DFT results

Calculations on Au3CuGa4Sr2 (space group P-4m2) with r²SCAN yield a plasma frequency of 5.15 eV, a rms Fermi velocity of 7.12 ×10⁵ m/s, a resistivity times mean free path of 13.7 ×10⁻¹⁶ Ω m², a lowest plasma frequency of 3.99 eV, a highest plasma frequency of 5.64 eV and a resistivity times mean free path along best axis of 10.9 ×10⁻¹⁶ Ω m².

Calculations on Fe2Ge3O8 (space group C2/m) with r2SCAN+U yield a distance to the next valence band of its spin of 0.00 eV.

Calculations on CaGa4In2 (space group Cmcm) with r²SCAN yield an interband ε2 (3 eV) of 17 and an interband ε2 (5 eV) of 4.9.

Calculations on BiCLa4Sb (space group Cmcm) with r2SCAN+rVV10 yield a field gradient Vzz (C) of 1.47 ×10²¹ V/m², a field gradient's asymmetry (C) of 0.03, a field gradient Vzz (Bi) of -10.6 ×10²¹ V/m², a field gradient's asymmetry (Bi) of 1, a quadrupole coupling size (Bi) of 109 MHz and a highest NQR line (Bi) of 16.5 MHz.

With r²SCAN, we obtain for B6Co2IrY2 (space group Cmmm) a unscreened plasma energy of free electrons of 2.75 eV, a least unscreened plasma energy over polarisations of 2.23 eV, a lowest plasmon of 18.77 eV, a sunlight absorbed by an opaque piece of 44 %, a daylight through a 10 nm film of 21 % and a width of hyperbolic range of 0.00 eV.

Calculations on Cl3InMg (space group Pnma) with r2SCAN+rVV10 yield a distance to the next valence band of 0.00 eV.

Calculations on CuGe4O12Tb2 (space group P-1) with r2SCAN shifted to the HSE06 gap (remark: 4f levels left out) yield an onset of direct absorption at 1 per μm of 4.49 eV, a calculated onset above band gap of 0.06 eV, an onset of direct absorption at 10 per μm of 5.92 eV, a direct absorption at 589 nm of 0.00 per μm and an efficiency of an ideal solar cell 0.5 μm thick by direct absorption of 0.0 %.

Calculations on Sr2Au4InSn3 (space group P-4m2) with r²SCAN yield a reflectance (450 nm) of 49 %, a reflectance (550 nm) of 55 %, a reflectance (633 nm) of 60 % and a reflectance (650 nm) of 60 %.

With r²SCAN, we obtain for Ag2CrV2S6 (space group C2/m) a bulk modulus of 60 GPa.

With r2SCAN+rVV10, we obtain for InK3La2S6 (space group C2/m) a calculated band gap of 2.39 eV.

Calculations on Au2MnRh (space group P4/mmm) with r²SCAN yield an electrons per atom (filled shells, Mn 3d) of 5.4, a band centre from the Fermi level (filled shells, Mn 3d) of -3.08 eV, an electrons per atom (filled shells, Rh 4d) of 8.6, a band centre from the Fermi level (filled shells, Rh 4d) of -1.76 eV, an electrons per atom (filled shells, Au 5d) of 9.7 and a band centre from the Fermi level (filled shells, Au 5d) of -4.70 eV.

Calculations on C7H6ClNS (space group P-1) with r2SCAN+rVV10 yield an elastic constant (C24) of 1.1 GPa, an elastic constant (C25) of 2.7 GPa, an elastic constant (C26) of 1.2 GPa, an elastic constant (C34) of 3.2 GPa, an elastic constant (C35) of -6.2 GPa and an elastic constant (C36) of 2.6 GPa.

With HSE06, we obtain for C3H5F6FeN4O3P (space group P-1) a calculated band gap of 3.25 eV.

Calculations on Cu13Si2 (space group P-1) with r²SCAN yield an elastic constant (C45) of 28.2 GPa, an elastic constant (C46) of -1.6 GPa and an elastic constant (C56) of -0.7 GPa.

With HSE06, we obtain for C2H6NI2 (space group P-1) a calculated band gap of 2.53 eV.

With r²SCAN, we obtain for Co3Ga2Ge2 (space group Immm) a reflectance (450 nm) of 41 %, a reflectance (550 nm) of 45 %, a reflectance (633 nm) of 47 % and a reflectance (650 nm) of 48 %.

Calculations on PSe3Te (space group P21/c) with r2SCAN+rVV10 shifted to the HSE06 gap yield a refractive index at 589 nm (nearly perpendicular to the bc plane) of 3.45, a refractive index at 589 nm (at 7° from c) of 3.68 and a refractive index at 589 nm (along b) of 3.69.

With r²SCAN, we obtain for Rb3Sn2(SO4)2Cl3 (space group C2/m) an elastic constant (C44) of 9.7 GPa, an elastic constant (C55) of 8.7 GPa, an elastic constant (C66) of 9.3 GPa, an elastic constant (C15) of -1.7 GPa, an elastic constant (C25) of 1.2 GPa and an elastic constant (C35) of -1.6 GPa.

Calculations on Cd3Sb3Tl2 (space group C2/m) with r2SCAN+rVV10 yield a bulk over shear modulus of 3.00, a longitudinal sound speed of 2.81 km/s, a transverse sound speed of 1.35 km/s, a mean sound speed of 1.52 km/s, a Debye temperature of 147 K and a minimum lattice thermal conductivity of 0.32 W/(m K).

With HSE06, we obtain for HfPd3Rb2S6 (space group Fmmm) a calculated least direct gap of 2.30 eV, a calculated band gap with spin-orbit coupling of 2.19 eV and a calculated least direct gap with spin-orbit coupling of 2.30 eV.

Calculations on Ca5MgSr6 (space group Immm) with r²SCAN yield a nearest neighbours (Sr–Mg) of 3.70 Å, a nearest neighbours (Sr–Ca) of 3.93 Å and a nearest neighbours (Ca–Ca) of 4.04 Å.

Calculations on Ca2TeO5 (space group P21/c) with r²SCAN yield an electron density of states mass of 0.61 m_e, an effective density of conduction states at 300 K of 1.2e+19 per cm³, a distance to the next conduction band of 0.36 eV, a hole mass of 8.3 m_e, a hole density of states mass of 16 m_e and an effective density of valence states at 300 K of 1.6e+21 per cm³.

With r²SCAN, we obtain for MnMoPt6 (space group P4/mmm) a volume of 15.2 Å³ per atom.

With r2SCAN+rVV10, we obtain for Al2MgSe3Te (space group P1) a nearest neighbours (Al–Se) of 2.40 Å, a nearest neighbours (Mg–Se) of 2.58 Å and a nearest neighbours (Al–Te) of 2.60 Å.